DFT results

Formula	Symmetry	Theory	Remark	ΔE<sub>mix</sub> vs. I4/mmm Sn<sub>2</sub>Pb<sub>3</sub>SeTe<sub>4</sub> and I4/mmm Sn<sub>2</sub>Cd<sub>3</sub>SeTe<sub>4</sub> [meV/atom]
Sn<sub>2</sub>Cd<sub>2</sub>PbSeTe<sub>4</sub>	Cmmm, orthorhombic	r2SCAN meta-GGA	doubtful: the cell and its end members may not have kept one structure	9.383